Task: estimate the r2SCAN meta-GGA result for polar orthorhombic (Pca21) ZrO2 with Nb on 12.5% of the cation sites and N on 6.25% of the anion sites (stress-free, one quasi-random Zr28Nb4O60N4 cell) (remark: not checked against measurements).
Answer: Hill average of the bulk modulus, KH 201 GPa and GH 105 GPa

Q: What does transition-state theory on HSE06-D3(BJ)//r2SCAN+rVV10 give for the reaction Ru(dmbd)(CO)3 → Ru(dmbd)(CO)2* + CO (Ru(dmbd)(CO)3 = tricarbonyl(2,3-dimethylbutadiene)ruthenium) on silicon (100) surface, 2×1 dimer reconstruction, with one chlorine atom on each dimer atom (1.18 nm² cell, gas at 10 Pa) (remark: r2SCAN+rVV10 missed its lab check on sticking probabilities; the saddle may be that of another motion)?
A: The log10 of the net rate per site in s⁻¹ at 150 °C, ignoring competing reactions is -15.3, the log10 of the net rate per site in s⁻¹ at 250 °C, ignoring competing reactions is -12.4, the log10 of the net rate per site in s⁻¹ at 350 °C, ignoring competing reactions is -10.3 and the log10 of the net rate per site in s⁻¹ at 450 °C, ignoring competing reactions is -8.8.

Task: estimate the HSE06 hybrid DFT result for Hf2Ga (I4/mcm) (r2SCAN structure).
Answer: ballistic-limit conductance per cross-sectional area, current crossing the (001) plane 0.776 ×10¹⁵ S/m², ballistic-limit conductance per cross-sectional area, current crossing the (100) plane 0.469 ×10¹⁵ S/m², ballistic-limit conductance per cross-sectional area, current crossing the (110) plane 0.465 ×10¹⁵ S/m², ballistic-limit conductance per cross-sectional area, current crossing the (101) plane 0.712 ×10¹⁵ S/m² and ballistic-limit conductance per cross-sectional area, current crossing the (111) plane 0.673 ×10¹⁵ S/m²

Q: What does LAK give for polarite (BiPbPd2) (r2SCAN structure, axes b < a < c)?
A: The ballistic-limit conductance per cross-sectional area, current crossing the (001) plane is 0.302 ×10¹⁵ S/m², the ballistic-limit conductance per cross-sectional area, current crossing the (100) plane is 0.349 ×10¹⁵ S/m², the ballistic-limit conductance per cross-sectional area, current crossing the (010) plane is 0.375 ×10¹⁵ S/m², the ballistic-limit conductance per cross-sectional area, current crossing the (110) plane is 0.389 ×10¹⁵ S/m², the ballistic-limit conductance per cross-sectional area, current crossing the (101) plane is 0.350 ×10¹⁵ S/m² and the ballistic-limit conductance per cross-sectional area, current crossing the (011) plane is 0.349 ×10¹⁵ S/m².

Q: What does DFT (PBEsol) give for Be-doped rock-salt MgO (2 Be replacing Mg in 16 formula units) (one quasi-random cell, (111) film at +2% biaxial strain, space group P1, pseudocubic axes a ≤ b ≤ c, single domain at 0 K and fixed strain) (remark: the same calculation in r2SCAN+rVV10 missed its lab check; r2SCAN+rVV10 misses the rise in permittivity seen in real (Be,Mg)O films)?
A: The directionally averaged static relative permittivity εr is 11.0, the static k value in the film thickness direction is 10.8, the static εr (E ∥ a) is 10.6, the static permittivity εb is 10.7 and the c-axis static dielectric constant is 11.7.

Task: estimate the r2SCAN + defect scattering theory result for an Al_Mo center in Mo3Si (Pm-3n) (remark: not checked against measurements).
Answer: Δρ0/c in the dilute limit 15.4 μΩ cm per at.%

Q: What does LAK on r2SCAN geometries give for a Ga atom (bonded to 4 O; 2.47 Å from the defect) at an O vacancy holding two H (charge +2; as one H on metal and a hydroxyl; the missing O was bonded to 2 In, 1 Ga and 1 Zn; nearest metals Ga at 1.7 Å, Zn at 2.0 Å, In at 2.6 Å, In at 2.9 Å and Ga at 3.1 Å) in a-InGaZnO4 at a low density of 5.53 g/cm³ (remark: such values missed their lab check; a learned potential made the glass)?
A: The ⁷¹Ga NMR quadrupolar coupling parameter C_Q is 38.2 MHz.

Task: estimate the RPBE ΔSCF on r2SCAN+rVV10 geometries result for a C atom (in CH2; bonded to 2 H, and to 3 Mo of the surface) of the adsorbed product of the step Me* → CH2* + H* (earlier: Me is adsorbed alone) on uncovered (110) face of molybdenum (coverage 0.89 per nm²) (remark: the product may have lower forms).
Answer: C 1s core-level binding energy (CLBE, Fermi-level reference, aligned to one measured peak) 283.44 eV

Task: estimate the r2SCAN+rVV10 result for a free-standing (112) film of 8 cation layers cut from tetragonal (P42/nmc) Hf0.5Zr0.5O2 (indexed on a 3.6 × 3.6 × 5.2 Å cell, Hf and Zr in alternate planes, with 1 × (O replaced by 2 F) on each face per 37 Å² cell) (remark: not checked against measurements; the film left that phase as it relaxed, and what it became depends on the search).
Answer: average bond distance in metal layer 1 counting inward from the surface (mean of top and bottom) 2.075 angstrom, average bond distance in metal layer 2 counting inward from the surface (mean of top and bottom) 2.129 angstrom, average bond distance in metal layer 3 counting inward from the surface (mean of top and bottom) 2.133 angstrom and average bond distance in metal layer 4 counting inward from the surface (mean of top and bottom) 2.135 angstrom

Q: What does HSE06 hybrid DFT give for the (V_Zr–V_O) defect complex in zircon (ZrSiO4) (in its lowest form at each charge) (remark: not checked against measurements)?
A: The Fermi level above EV at which the stable charge state changes between 0 and -2, for a hydrostatic volume change of -1.5% is 1.741 eV, the Fermi level above EV at which the stable charge state changes between 0 and -2, for a hydrostatic volume change of +1.5% is 1.663 eV, the CTL (0/-2) referenced to the valence band edge, -2% in-plane biaxial strain on (001) is 1.761 eV, the CTL (0/-2) referenced to the valence band edge, +2% in-plane biaxial strain on (001) is 1.661 eV, the Fermi level above EV at which the stable charge state changes between 0 and -2, for the lowest-energy defect orientation at -1% strain under uniaxial stress along [100] is 1.750 eV and the Fermi level above EV at which the stable charge state changes between 0 and -2, for the lowest-energy defect orientation at +1% strain under uniaxial stress along [100] is 1.726 eV.

Q: What does CCSD(T)//ωB97X-D3(BJ) give for the gas-phase ion-pair formation e⁻ + GeH3(NH2) → GeH3⁺ + NH2⁻ + e⁻ (remark: not checked against measurements)?
A: The reaction threshold energy from thermochemistry at 0 K is 10.81 eV.

Q: What does r2SCAN+rVV10 give for methoxo(methyl)bis(methylcyclopentadienyl)hafnium adsorbed on a full inhibitor layer of acetic acid (bound by AcOH → C2H3O2* + ½ H2; 7.6 per nm²), less one molecule per cell, on clean (0001) facet of Ru (1.57 nm² cell)?
A: The closest C···H contact, C of the molecule to H of an inhibitor is 2.55 angstrom, the height of the precursor Hf atom above the topmost heavy atom of the undisturbed layer is 3.8 angstrom and the Q_Bader(adsorbate) is 0.01 e.